DFT results

| compound | symmetry | method | remark | mixing energy relative to ZrTiO4 and ZrSnO4 in the Pmma structure [meV/atom] |
|---|---|---|---|---|
| SnTiZr2O8 | Pmma, No. 51 | hybrid DFT (HSE06) | doubtful: the cell and its end members may not have kept one structure | -2.023 |